Computed values

Task: estimate the Boltzmann equation in the hybrid HSE06+D3 result for AsS2 [No. 5] (temperature: 300) (remark: relaxed again to a b axis 6% shorter than its try's).
Answer: mean lattice thermal conductivity in HSE06 at 300 K 1.83 W/(m K), lattice thermal conductivity in its worst direction at 300 K by the Boltzmann equation in HSE06 0.49 W/(m K), ratio of the best direction's lattice thermal conductivity to the worst's at 300 K by the Boltzmann equation in HSE06 6.20, mean width of the phonons, as a share of their frequency, at 300 K by the Boltzmann equation in HSE06 2.35 % and share of the lattice thermal conductivity that is tunnelling between modes at 300 K by the Boltzmann equation in HSE06 7.67 %